First-principles data

According to TPSS, La1 O8 Sb3 [Cm, no. 8] (remark: doubtful: it includes the strain energy of another functional's geometry) has a ΔE_f of -1.87 eV/atom. According to optB88-vdW, As2 Mn2 Pt1 Ru1 [Pmn2₁, no. 31] (remark: doubtful: it includes the strain energy of another functional's geometry) has a ΔE_f of -0.08 eV/atom. At the r²SCAN+D3(BJ) level, ZnAl₂O₄ spinel shows a ΔE_f of -2.98 eV/atom. When it is measured, the formation enthalpy is -493.6 kcal/mol (gahnite, 298 K). At the MACE-MPA-0 (machine-learned potential) level, Mn1 Ni4 Pd2 Pt1 [Pmmm, no. 47] shows a ΔE_f of -0.07 eV/atom. According to r²SCAN+rVV10, SbNbTe4 [P-6m2] (remark: doubtful: it includes the strain energy of another functional's geometry) has a ΔE_f of -0.17 eV/atom. According to PET-OMat-S+D3(BJ) (machine-learned potential), Cl6 Pb1 Rb2 Sn1 [P4/mmm, no. 123] has a ΔE_f of -1.69 eV/atom. According to r²SCAN+D3(BJ), In1 N1 [P6̄m2, no. 187] (relaxed from the WC structure type) (remark: doubtful: it includes the strain energy of another functional's geometry) has a ΔE_f of 0.43 eV/atom. Experimentally, In1 N1 (P63mc) has a formation enthalpy of -4.8 kcal/mol (298 K). At the MACE-MPA-0 (machine-learned potential) level, Br1 Co2 N1 [P3m1, no. 156] shows a ΔE_f of 0.10 eV/atom. At the PBE+D3(BJ) level, InGaTe2 [P-6m2] shows a ΔE_f of -0.27 eV/atom. According to LDA, Ge1 S1 [Cmcm, no. 63] has a ΔE_f of -0.36 eV/atom. Measurements on Ge1 S1 (Pnma) find a formation enthalpy of -69 kJ/mol (298 K). According to PET-OMat-S (machine-learned potential), Co4GeSi3 [Pm] has a ΔE_f of -0.42 eV/atom. According to PET-OMAD-S (machine-learned potential), Ga3As2Sb [I-4m2] has a ΔE_f of -0.23 eV/atom. According to PBE+D3(BJ), SnSiS4 [P-4m2] has a ΔE_f of -0.51 eV/atom. According to PBEsol, a 2D form of Cl2 Ni1 has a ΔE_f of -0.65 eV/atom. According to PET-OMat-S (machine-learned potential), Fe2 Mn1 Ni7 Pd2 [P4mm, no. 99] has a ΔE_f of -0.09 eV/atom. At the PBE level, As1 Bi1 In3 P1 [Pm, no. 6] shows a ΔE_f of -0.09 eV/atom.